Computed values

r2SCAN predicts that a neutral lanthanum-on-yttrium antisite (La_Y) in LaYAsSb in R3m, no. 160 (28 atoms per supercell) has a density of states within about 0.4 eV of the Fermi energy of 0.119 states/eV per atom.

HSE06 gives a (11-20) slab of lanthanum niobium silicide LaNbSi3 in P6_3/mmc, no. 194 (6.2 Å slab) a density of states within about 0.2 eV of the Fermi energy of 0.413 states/eV per atom.